When an O atom (bonded to 3 In and 1 Zn; 3.23 Å from the defect) at an O vacancy holding one H (charge +1; as H on metal; the missing O was bonded to 1 In and 2 Ga; nearest metals In at 1.9 Å, Ga at 2.4 Å, Ga at 2.7 Å, Zn at 3.2 Å and Zn at 3.3 Å) in amorphous oxide with a metal composition of In:Ga:Zn = 2:1:1 is calculated with r2SCAN (remark: not checked against measurements; a learned potential made the glass; without the cell's charged background, about 0.2 eV higher per unit of positive charge; with the core hole its sign may differ), the initial-state O 1s binding-energy shift (relative to its element's mean in the defect-free film) is 0.32 eV and the initial-state O 1s binding-energy shift (relative to the same atom without the defect) is -0.19 eV.
When an O atom (neighbours Zn at 1.96 Å (which has 4 O), In at 2.08 Å (4 O), In at 2.13 Å (5 O), In at 2.46 Å (5 O); 2.51 Å from the defect) at an O vacancy (charge +2; the missing O was bonded to 1 In, 1 Ga and 1 Zn; nearest metals Ga at 2.0 Å, Zn at 2.1 Å, In at 2.3 Å, Ga at 2.6 Å and Ga at 3.3 Å) in amorphous InGaZnO4 of low density (5.53 g/cm³) is calculated with r2SCAN (remark: not checked against measurements; a learned potential made the glass; includes a lasting rearrangement of the glass; without the cell's charged background, about 0.2 eV higher per unit of positive charge; with the core hole its sign may differ), the initial-state O 1s binding-energy shift (relative to its element's mean in the defect-free film) is 0.77 eV and the initial-state O 1s binding-energy shift (relative to the same atom without the defect) is 0.72 eV.
When an O atom (bonded to 1 In and 2 Ga; 3.99 Å from the defect) at interstitial H (charge -1; as a hydroxyl; nearest metals Ga at 2.3 Å, In at 2.5 Å, Ga at 2.6 Å, In at 2.8 Å and Ga at 2.9 Å) in amorphous In-Ga-Zn oxide (In:Ga:Zn = 1:2:1) is calculated with r2SCAN (remark: not checked against measurements; a learned potential made the glass; it may ionize in a larger cell; metals trap two of the electrons, and in HSE06 such forms are almost never as stable as charge +1; includes a lasting rearrangement of the glass; without the cell's charged background, about 0.2 eV higher per unit of positive charge; with the core hole its sign may differ), the initial-state O 1s binding-energy shift (relative to its element's mean in the defect-free film) is -0.27 eV and the initial-state O 1s binding-energy shift (relative to the same atom without the defect) is -0.45 eV.
We ran r2SCAN on an O atom (neighbours Zn at 1.91 Å (which has 4 O), Zn at 1.95 Å (4 O), Zn at 1.96 Å (5 O), Zn at 2.34 Å (5 O)) in amorphous In-Ga-Zn oxide (In:Ga:Zn = 5:1:6) (defect-free, quenched sample 1) (remark: not checked against measurements; a learned potential made the glass) and found that its initial-state O 1s binding-energy shift (relative to its element's mean in the defect-free film) is -0.48 eV.
We ran r2SCAN on an O atom (bonded to 1 In and 2 Ga; 3.15 Å from the defect) at interstitial H (charge -1; as a hydroxyl; nearest metals Zn at 2.3 Å, Ga at 2.4 Å, Ga at 2.4 Å, In at 2.8 Å and In at 2.9 Å) in amorphous oxide with a metal composition of In:Ga:Zn = 2:2:1 (remark: not checked against measurements; a learned potential made the glass; it may ionize in a larger cell; metals trap two of the electrons, and in HSE06 such forms are almost never as stable as charge +1; without the cell's charged background, about 0.2 eV higher per unit of positive charge; with the core hole its sign may differ) and found that its initial-state O 1s binding-energy shift (relative to its element's mean in the defect-free film) is -0.08 eV and its initial-state O 1s binding-energy shift (relative to the same atom without the defect) is -0.05 eV.
We ran r2SCAN on an O atom (bonded to 2 In and 2 Zn; 3.73 Å from the defect) at interstitial H (charge +1; as a hydroxyl; nearest metals In at 2.5 Å, In at 2.7 Å, In at 2.8 Å, Zn at 2.8 Å and In at 2.9 Å) in amorphous oxide with a metal composition of In:Ga:Zn = 2:1:2 (remark: not checked against measurements; a learned potential made the glass; includes a lasting rearrangement of the glass; without the cell's charged background, about 0.2 eV higher per unit of positive charge; with the core hole its sign may differ) and found that its initial-state O 1s binding-energy shift (relative to its element's mean in the defect-free film) is 0.25 eV and its initial-state O 1s binding-energy shift (relative to the same atom without the defect) is 0.10 eV.
When an O atom (bonded to 1 In and 2 Zn; 3.44 Å from the defect) at an O vacancy (charge 0; the missing O was bonded to 2 In and 2 Zn; nearest metals In at 1.5 Å, Zn at 1.9 Å, In at 2.6 Å, Zn at 3.0 Å and Zn at 3.0 Å) in amorphous indium zinc oxide with an atomic In:Zn ratio of 1:2 is calculated with r2SCAN (remark: not checked against measurements; a learned potential made the glass; with the core hole its sign may differ), the initial-state O 1s binding-energy shift (relative to its element's mean in the defect-free film) is 0.28 eV and the initial-state O 1s binding-energy shift (relative to the same atom without the defect) is 0.08 eV.
When an O atom (bonded to 3 In and 1 Zn; 4.00 Å from the defect) at an O vacancy (charge +2; the missing O was bonded to 2 In and 1 Ga; nearest metals In at 2.2 Å, In at 2.5 Å, Ga at 3.0 Å, Ga at 3.1 Å and In at 3.3 Å) in amorphous oxide with a metal composition of In:Ga:Zn = 3:1:2 is calculated with r2SCAN (remark: not checked against measurements; a learned potential made the glass; includes a lasting rearrangement of the glass; without the cell's charged background, about 0.2 eV higher per unit of positive charge; with the core hole its sign may differ), the initial-state O 1s binding-energy shift (relative to its element's mean in the defect-free film) is 0.06 eV and the initial-state O 1s binding-energy shift (relative to the same atom without the defect) is 0.05 eV.
When an O atom (bonded to 2 In and 2 Zn; 3.16 Å from the defect) at an O vacancy holding one H (charge +1; as H on metal; the missing O was bonded to 3 In and 1 Zn; nearest metals In at 1.9 Å, In at 2.5 Å, In at 2.5 Å, Zn at 2.6 Å and In at 3.3 Å) in amorphous oxide with a metal composition of In:Ga:Zn = 5:1:3 is calculated with r2SCAN (remark: not checked against measurements; a learned potential made the glass; includes a lasting rearrangement of the glass; without the cell's charged background, about 0.2 eV higher per unit of positive charge; with the core hole its sign may differ), the initial-state O 1s binding-energy shift (relative to its element's mean in the defect-free film) is 0.33 eV and the initial-state O 1s binding-energy shift (relative to the same atom without the defect) is 0.00 eV.
When an O atom (bonded to 2 In and 1 Ga; 3.29 Å from the defect) at interstitial H (charge -1; as H on metal; nearest metals In at 2.0 Å, In at 2.0 Å, In at 2.3 Å, Zn at 3.0 Å and Zn at 3.0 Å) in amorphous oxide with a metal composition of In:Ga:Zn = 4:2:3 is calculated with r2SCAN (remark: not checked against measurements; a learned potential made the glass; usually not the lowest form at this charge; includes a lasting rearrangement of the glass; without the cell's charged background, about 0.2 eV higher per unit of positive charge; with the core hole its sign may differ), the initial-state O 1s binding-energy shift (relative to its element's mean in the defect-free film) is 0.07 eV and the initial-state O 1s binding-energy shift (relative to the same atom without the defect) is -0.34 eV.
We ran r2SCAN on an O atom (bonded to 3 Ga; 2.59 Å from the defect) at interstitial H (charge -1; as H on metal; nearest metals In at 1.8 Å, Ga at 2.1 Å, Ga at 3.1 Å, Ga at 3.4 Å and Ga at 3.7 Å) in amorphous indium gallium oxide with an atomic In:Ga ratio of 1:2 (remark: not checked against measurements; a learned potential made the glass; usually not the lowest form at this charge; without the cell's charged background, about 0.2 eV higher per unit of positive charge; with the core hole its sign may differ) and found that its initial-state O 1s binding-energy shift (relative to its element's mean in the defect-free film) is 0.68 eV and its initial-state O 1s binding-energy shift (relative to the same atom without the defect) is -0.19 eV.
We ran r2SCAN on an O atom (bonded to 1 Ga and 3 Zn; 3.28 Å from the defect) at an O vacancy holding two H (charge +2; as one H on metal and a hydroxyl; the missing O was bonded to 1 In, 1 Ga and 2 Zn; nearest metals Ga at 1.9 Å, Zn at 2.0 Å, Zn at 2.2 Å, In at 3.1 Å and Ga at 3.5 Å) in amorphous oxide with a metal composition of In:Ga:Zn = 1:3:6 (remark: not checked against measurements; a learned potential made the glass; without the cell's charged background, about 0.2 eV higher per unit of positive charge; with the core hole its sign may differ) and found that its initial-state O 1s binding-energy shift (relative to its element's mean in the defect-free film) is -0.45 eV and its initial-state O 1s binding-energy shift (relative to the same atom without the defect) is -0.02 eV.
We ran r2SCAN on an O atom (bonded to 1 In and 2 Zn; 1.70 Å from the defect) at interstitial H (charge +1; as a hydroxyl; nearest metals Zn at 2.2 Å, Zn at 2.5 Å, In at 2.6 Å, In at 2.8 Å and In at 2.8 Å) in amorphous oxide with a metal composition of In:Ga:Zn = 1:1:2 (remark: not checked against measurements; a learned potential made the glass; without the cell's charged background, about 0.2 eV higher per unit of positive charge; with the core hole its sign may differ) and found that its initial-state O 1s binding-energy shift (relative to its element's mean in the defect-free film) is 0.03 eV and its initial-state O 1s binding-energy shift (relative to the same atom without the defect) is 0.68 eV.
When an O atom (neighbours Zn at 1.93 Å (which has 4 O), Zn at 1.97 Å (3 O), In at 2.21 Å (5 O), In at 2.49 Å (5 O); 2.77 Å from the defect) at an O vacancy holding one H (charge -1; as H on metal; the missing O was bonded to 2 In and 1 Zn; nearest metals In at 1.6 Å, In at 1.8 Å, Zn at 2.3 Å, In at 3.2 Å and In at 3.3 Å) in amorphous indium zinc oxide with an atomic In:Zn ratio of 1:1 is calculated with r2SCAN (remark: not checked against measurements; a learned potential made the glass; the structure isn't a minimum in HSE06; it may ionize in a larger cell; metals trap two of the electrons, and in HSE06 such forms are almost never as stable as charge +1; without the cell's charged background, about 0.2 eV higher per unit of positive charge; with the core hole its sign may differ), the initial-state O 1s binding-energy shift (relative to its element's mean in the defect-free film) is 0.21 eV and the initial-state O 1s binding-energy shift (relative to the same atom without the defect) is 0.36 eV.
We ran r2SCAN on an O atom (of a hydroxyl; neighbours Zn at 2.02 Å (which has 4 O), Zn at 2.11 Å (5 O), Zn at 2.12 Å (4 O); H at 0.968 Å; 0.97 Å from the defect) at interstitial H (charge +1; as a hydroxyl; nearest metals Zn at 2.3 Å, Zn at 2.4 Å, Zn at 2.5 Å, Zn at 2.7 Å and Zn at 2.7 Å) in amorphous gallium zinc oxide with an atomic Ga:Zn ratio of 1:5 (remark: not checked against measurements; a learned potential made the glass; includes a lasting rearrangement of the glass; without the cell's charged background, about 0.2 eV higher per unit of positive charge; with the core hole its sign may differ) and found that its initial-state O 1s binding-energy shift (relative to its element's mean in the defect-free film) is 0.60 eV and its initial-state O 1s binding-energy shift (relative to the same atom without the defect) is 1.17 eV.
When an O vacancy holding two H (charge +2) in amorphous In-Ga oxide (In:Ga = 3:1) is calculated with r2SCAN (remark: not checked against measurements; a learned potential made the glass; without the cell's charged background, about 0.2 eV higher per unit of positive charge; with the core hole its sign may differ; some sites include a lasting rearrangement of the glass), the initial-state O 1s binding-energy shift (averaged over the O other than a hydroxyl's within 4 Å of the defect, relative to the same atoms without it, mean over 4 sites) is 0.16 eV, the initial-state O 1s binding-energy shift (averaged over the O other than a hydroxyl's within 4 Å of the defect, relative to the same atoms without it, lowest of 4 sites) is 0.08 eV and the initial-state O 1s binding-energy shift (averaged over the O other than a hydroxyl's within 4 Å of the defect, relative to the same atoms without it, highest of 4 sites) is 0.23 eV.
We ran r2SCAN on an O atom (bonded to 4 In; 3.75 Å from the defect) at an O vacancy (charge +2; the missing O was bonded to 4 In; nearest metals In at 2.3 Å, In at 2.4 Å, In at 2.4 Å, In at 2.8 Å and In at 3.4 Å) in amorphous oxide with a metal composition of In:Ga:Zn = 10:1:1 (remark: not checked against measurements; a learned potential made the glass; without the cell's charged background, about 0.2 eV higher per unit of positive charge; with the core hole its sign may differ) and found that its initial-state O 1s binding-energy shift (relative to its element's mean in the defect-free film) is -0.28 eV and its initial-state O 1s binding-energy shift (relative to the same atom without the defect) is -0.24 eV.
When an O atom (bonded to 3 Ga; 2.56 Å from the defect) at an O vacancy holding one H (charge +1; as H on metal; the missing O was bonded to 3 Ga; nearest metals Ga at 1.7 Å, Ga at 1.9 Å, Ga at 2.1 Å, Ga at 3.3 Å and Ga at 3.4 Å) in a-Ga₂O₃ is calculated with r2SCAN (remark: not checked against measurements; a learned potential made the glass; without the cell's charged background, about 0.2 eV higher per unit of positive charge; with the core hole its sign may differ), the initial-state O 1s binding-energy shift (relative to its element's mean in the defect-free film) is -0.01 eV and the initial-state O 1s binding-energy shift (relative to the same atom without the defect) is -0.15 eV.
When an O atom (bonded to 3 Ga; 2.18 Å from the defect) at interstitial H (charge -1; as a hydroxyl; nearest metals Ga at 2.3 Å, Ga at 2.4 Å, Ga at 2.5 Å, In at 2.5 Å and In at 2.8 Å) in amorphous oxide with a metal composition of In:Ga:Zn = 2:3:1 is calculated with r2SCAN (remark: not checked against measurements; a learned potential made the glass; it may ionize in a larger cell; metals trap two of the electrons, and in HSE06 such forms are almost never as stable as charge +1; without the cell's charged background, about 0.2 eV higher per unit of positive charge; with the core hole its sign may differ), the initial-state O 1s binding-energy shift (relative to its element's mean in the defect-free film) is -0.68 eV and the initial-state O 1s binding-energy shift (relative to the same atom without the defect) is 0.16 eV.